Calculated properties

## freestanding Hf₀.₅Zr₀.₅O₂ membrane with (211) faces and 5 cation layers, derived from the antipolar orthorhombic Pbca polymorph, indices based on a 10.0 × 5.2 × 5.1 Å unit cell, layered Hf/Zr ordering, bare surfaces
r2SCAN+rVV10 results
remark: not checked against measurements
longitudinal surface stress along the 7.29 Å edge of the surface cell (negative if compressive): 3.79 N/m
surface stress f⊥ (perpendicular to the 7.29 Å cell edge, positive for tension): 3.84 N/m
magnitude of the surface shear stress along the 7.29 Å cell edge: 0.13 N/m